{"compound": "Mg3Hf2TiN6", "space_group": "C2/m", "system": "(100) surface, 13.2 Å film", "method": "r²SCAN+D3(BJ)+SOC", "remark": "doubtful: it includes the strain energy of another functional's geometry", "surface energy γ [J/m^2]": 1.56}
{"compound": "scheelite-type calcium molybdenum oxide", "system": "N_O, 12.5% N", "method": "PBEsol", "total magnetization of the cell [Bohr magnetons]": 1}
{"compound": "monoclinic La2 Ni3 Si2", "space_group": "#12", "method": "LDA", "density of states within about 0.2 eV of the Fermi energy [states/eV per atom]": 0.722}
{"compound": "orthorhombic In2 Mg1 Pd1 Pt2 Zr3", "space_group": "#38", "method": "SevenNet-0 (machine-learned potential)", "lowest optical phonon frequency at Γ (imaginary shown as negative) [cm^-1]": 52.04}
{"compound": "Cu3V2O8 (copper(II) orthovanadate)", "system": "(001) thin film, about 12 Å thick, with S for the outermost O", "method": "HSE06", "remark": "doubtful", "highest spin moment of any atom [Bohr magnetons]": 0.960}
{"compound": "HfCuGe2", "space_group": "P4/nmm", "method": "PET-OMat-S (machine-learned potential)", "ΔH_f [eV per atom]": -0.40}
{"compound": "Fr3CuAg2Sb2", "space_group": "C2/m", "method": "r2SCAN", "conduction-band effective mass [m_e]": 0.34}
{"compound": "Ni7GeSb2P2", "space_group": "I4/mmm", "method": "r2SCAN", "unit-cell edge length a [Å]": 3.571, "c-axis lattice parameter [Å]": 27.20}
{"compound": "orthorhombic Ge1 Pt6 Sc8 Sn1", "space_group": "#42", "method": "r2SCAN", "ΔH_f [eV per atom]": -1.17}
{"compound": "trigonal Br6 Li2 Re1", "space_group": "#162", "method": "r2SCAN", "remark": "not the ground state", "highest spin moment of any atom [Bohr magnetons]": 2.201}
{"compound": "SrHBr2", "space_group": "Pm", "method": "PBEsol", "atomic volume [Å3/atom]": 25.3}
{"compound": "rhombohedral Co4 Ir1 Ni2", "space_group": "#160", "system": "(11-20) surface, 3.8 Å film", "method": "PBEsol", "density of states within about 0.2 eV of the Fermi energy [states/eV per atom]": 1.489, "electron spin polarization in an energy window around E_F [%]": -51.50, "highest spin moment of any atom [Bohr magnetons]": 1.947}